Simulation summary

Q: What does DFT (PBE) give for CdZnIn4O8 (#216) (remark: doubtful)?
A: The hole eff. mass (directional harmonic avg.) is 2.964 m_0.

Task: estimate the DFT (PBE) result for Ba2CaHf3O9 (#38) (+2.4% uniaxial strain along [100], other dimensions held) (remark: doubtful).
Answer: hole eff. mass (directional harmonic avg.) 1.361 m_0 and energy relative to the unstrained structure 7.181 meV per atom

Task: estimate the DFT (PBEsol) result for In2Al5AsSb4P2 (Cm).
Answer: hole eff. mass (directional harmonic avg.) 0.270 m_0

Q: What does DFT (PBEsol) give for Na2TaNbO6 (#146) (+0.5% uniaxial strain along [0001]) (remark: doubtful)?
A: The hole eff. mass (directional harmonic avg.) is 3.056 m_0.

Q: What does DFT (PBEsol) give for 4H-SiC (P63mc) (-1.6% biaxial strain in the (0001) plane)?
A: The hole eff. mass (directional harmonic avg.) is 0.735 m_0, the energy relative to the unstrained structure is 10.32 meV per atom and the avg. in-plane stress (+ = tension) is -10.21 GPa.
Measurements on unstrained SiC (4H, P63mc) find a hole mass of 1 m_e (density-of-states).

Task: estimate the DFT (PBEsol) result for Sc2GaAlO6 (#146) (at 7.5 GPa) (remark: doubtful).
Answer: hole eff. mass (directional harmonic avg.) 1.103 m_0

Task: estimate the r2SCAN+D3(BJ) result for Cs2Ge2Cl3Br3 (#8) (at 2 GPa).
Answer: hole eff. mass (directional harmonic avg.) 0.034 m_0

Task: estimate the DFT (r2SCAN) result for WMo3Te8 (Imm2) (remark: doubtful).
Answer: hole eff. mass (directional harmonic avg.) 1.322 m_0

Task: estimate the r2SCAN+rVV10 result for Mg3H4O5 (#164) (+2% uniaxial strain along [1-100], other dimensions held).
Answer: hole eff. mass (directional harmonic avg.) 1.355 m_0

Q: What does DFT (PBE) give for ZrSi4GeN8 (I-4) (+1.6% biaxial strain in the (001) plane, other dimensions held) (remark: doubtful)?
A: The hole eff. mass (directional harmonic avg.) is 2.174 m_0.

Task: estimate the PBE+D3(BJ) result for InCu7O4 (#12) (remark: doubtful: the gap is so narrow that the bands may be inverted).
Answer: hole eff. mass (directional harmonic avg.) 1.412 m_0

Q: What does PBE+D3(BJ) give for W2S3Te (Imm2) (+1.2% biaxial strain in the (010) plane)?
A: The hole eff. mass (directional harmonic avg.) is 1.933 m_0, the energy relative to the unstrained structure is 4.229 meV per atom and the avg. in-plane stress (+ = tension) is 2.920 GPa.

Task: estimate the DFT (PBEsol) result for LuInGa2O6 (P-3m1).
Answer: hole eff. mass (directional harmonic avg.) 1.978 m_0

Task: estimate the DFT (PBEsol) result for InGa3P2As2 (Pmm2) (+1% biaxial strain in the (001) plane, other dimensions held).
Answer: hole eff. mass (directional harmonic avg.) 0.093 m_0, energy relative to the unstrained structure 2.048 meV per atom and avg. in-plane stress (+ = tension) 1.556 GPa

Task: estimate the DFT (PBE) result for CdSeO4 (Cmcm) (+2.25% uniaxial strain along [100]).
Answer: hole eff. mass (directional harmonic avg.) 1.792 m_0, energy relative to the unstrained structure 1.914 meV per atom and σ_uniaxial (tensile > 0) 1.816 GPa

Q: What does TPSS give for Li6O2ClBr (#123) (+1% biaxial strain in the (001) plane) (remark: doubtful)?
A: The hole eff. mass (directional harmonic avg.) is 1.181 m_0.

Q: What does PBE+D3(BJ) give for InGa3TeSe3 (P3m1) (-2.4% biaxial strain in the (0001) plane, other dimensions held)?
A: The hole eff. mass (directional harmonic avg.) is 0.230 m_0.

Task: estimate the DFT (r2SCAN) result for Mg4Zn3O7 (#166) (+2.4% biaxial strain in the (0001) plane, other dimensions held).
Answer: hole eff. mass (directional harmonic avg.) 1.353 m_0, energy relative to the unstrained structure 14.07 meV per atom and avg. in-plane stress (+ = tension) 9.407 GPa

Q: What does LAK give for LiAlZr2O6 (Pmm2) (remark: doubtful)?
A: The hole eff. mass (directional harmonic avg.) is 1.922 m_0.

Task: estimate the vdW-DF2 result for Pb2HfTiO6 (#123) (remark: doubtful).
Answer: hole eff. mass (directional harmonic avg.) 0.461 m_0

Task: estimate the DFT (LDA) result for LiNbO3-type ZnGeO3 (R3c) (+2% biaxial strain in the (10-10) plane).
Answer: hole eff. mass (directional harmonic avg.) 2.320 m_0, energy relative to the unstrained structure 8.657 meV per atom and avg. in-plane stress (+ = tension) 7.280 GPa

Q: What does DFT (PBEsol) give for Cs2RbInF6 (#225) (-4.5% uniaxial strain along [111], other dimensions held) (remark: doubtful)?
A: The hole eff. mass (directional harmonic avg.) is 1.611 m_0.

Task: estimate the DFT (PBE) result for GeSi3O8 (#42) (remark: doubtful).
Answer: hole eff. mass (directional harmonic avg.) 1.547 m_0

Q: What does DFT (PBEsol) give for LaZrNO2 (#51) (at 10 GPa) (remark: doubtful)?
A: The hole eff. mass (directional harmonic avg.) is 0.583 m_0.